Calculated properties

SrPbW2O8 in I-4 by r2SCAN => magnetic moment 0.00 μB per atom